DFT results

Task: estimate the DFT (r2SCAN) result for a (111)-oriented surface of NbSi in Cmcm, orthorhombic (remark: on (111), next to Nb).
Answer: barrier to splitting adsorbed NH3 in r2SCAN 1.46 eV, barrier to splitting gaseous NH3 in r2SCAN 0.64 eV, energy of NH3's fragments side by side in r2SCAN -0.10 eV and transition-state energy for splitting NH3 in r2SCAN 0.637 eV

Q: What does r2SCAN+rVV10 give for LaHg2Bi in P4/mmm?
A: The calculated band gap is 0.00 eV.